Computed values

| formula | symmetry | case | theory | remark | result |
|---|---|---|---|---|---|
| zinc aluminum selenide (ZnAl₂Se₄) | I4₁/amd, No. 141 | P dopant on a Se site (P_Se), 1/32 substitution | AM05 | doubtful: it includes the strain energy of another functional's geometry | ΔE_sub 2.0 eV |
| MnFe₅Co₂ | Cmm2, No. 35 | - | PBEsol | - | volume 11 Å³/atom |
| Te₂P₂S | C2/m, No. 12 | - | r2SCAN+D3(BJ) | - | volume 23 Å³/atom |
| Zr₂N₂Se | P6₃/mmc, No. 194 | Ge dopant on a N site (Ge_N), 1/16 substitution | r2SCAN | - | cell parameter a 3.713 angstrom; cell length c 13.27 angstrom; ⟨d_NN⟩ (dopant site, 4-fold coordination) 2.520 angstrom; volume change per atom 3.416 % |